Task: estimate the DFT (r2SCAN) result for TeSe2 [Cmmm] (remark: doubtful: it includes the strain energy of another functional's geometry).
Answer: energy relative to the C2 structure 94.28 meV/atom